DFT results

In0.0625Al0.25Ga0.6875N/GaN on GaN(10−10) by HSE06 with spin–orbit coupling → ΔEc (second layer relative to the first layer) -0.0925 eV, computed bandgap of the first layer 3.46 eV, computed bandgap of the second layer 3.22 eV
Al0.25Ga0.75N/Al0.125Ga0.875N on Al0.25Ga0.75N(10−10) by HSE06 with spin–orbit coupling → ΔEc (second layer relative to the first layer) -0.125 eV, computed bandgap of the first layer 3.78 eV, computed bandgap of the second layer 3.55 eV
germanium/Ge0.3125Si0.6875 heterojunction, strained to Si0.03Ge0.97 (001) by HSE06 with spin–orbit coupling → ΔEc (second layer relative to the first layer) -0.512 eV, ΔEv (first layer relative to the second layer) 0.385 eV, computed bandgap of the first layer 0.715 eV, computed bandgap of the second layer 0.587 eV
GaAs0.1875P0.1875Sb0.625/GaSb0.8125As0.1875 heterojunction, strained to GaAs0.1875P0.1875Sb0.625 (001) by HSE06 with spin–orbit coupling → ΔEc (second layer relative to the first layer) 0.0310 eV, ΔEv (first layer relative to the second layer) -0.252 eV, computed bandgap of the first layer 0.842 eV, computed bandgap of the second layer 0.621 eV
indium phosphide/In0.4375Al0.5625As0.3125P0.1875Sb0.5 heterojunction, strained to InP (001) by HSE06 with spin–orbit coupling → ΔEc (second layer relative to the first layer) 0.634 eV, ΔEv (first layer relative to the second layer) -0.723 eV, computed bandgap of the first layer 1.38 eV, computed bandgap of the second layer 1.30 eV
In0.1875Al0.125Ga0.6875As/Al0.625Ga0.375As0.3125P0.6875 heterojunction, strained to GaAs (001) by HSE06 with spin–orbit coupling → ΔEc (second layer relative to the first layer) 0.0534 eV, ΔEv (first layer relative to the second layer) 0.565 eV, computed bandgap of the first layer 1.23 eV, computed bandgap of the second layer 1.85 eV
Ga0.75Al0.25Sb/Al0.1875Ga0.8125As0.125Sb0.875 heterojunction, strained to InAs (110) by HSE06 with spin–orbit coupling → ΔEc (second layer relative to the first layer) -0.241 eV, ΔEv (first layer relative to the second layer) 0.0501 eV, computed bandgap of the first layer 0.908 eV, computed bandgap of the second layer 0.717 eV
GaSb/Hg0.0625Zn0.125Cd0.8125Se on GaSb(110) by HSE06 with spin–orbit coupling (remark: this method failed a lab check: barrier for electrons) → ΔEc (second layer relative to the first layer) -0.706 eV
Zn0.8125Hg0.1875Se/ZnS0.125Se0.75Te0.125 heterojunction, strained to ZnSe (001) by HSE06 with spin–orbit coupling → ΔEc (second layer relative to the first layer) 0.483 eV, ΔEv (first layer relative to the second layer) -0.0340 eV, computed bandgap of the first layer 1.66 eV, computed bandgap of the second layer 2.11 eV
Ga0.5625In0.4375Sb/InSb0.625As0.375 heterojunction, strained to InSb0.625As0.375 (001) by HSE06 with spin–orbit coupling (remark: a layer has next to no gap) → ΔEc (second layer relative to the first layer) -0.295 eV, ΔEv (first layer relative to the second layer) 0.161 eV, computed bandgap of the first layer 0.108 eV, computed bandgap of the second layer -0.0267 eV
Mg0.375Hg0.625Te/Mg0.0625Cd0.9375Te heterojunction, strained to CdTe (001) by HSE06 with spin–orbit coupling → ΔEc (second layer relative to the first layer) 0.454 eV, ΔEv (first layer relative to the second layer) 0.138 eV, computed bandgap of the first layer 0.767 eV, computed bandgap of the second layer 1.36 eV
indium arsenide/AlSb0.6875As0.3125 heterojunction, strained to GaSb (001) by HSE06 with spin–orbit coupling → ΔEc (second layer relative to the first layer) 1.20 eV, ΔEv (first layer relative to the second layer) -0.0959 eV, computed bandgap of the first layer 0.263 eV, computed bandgap of the second layer 1.37 eV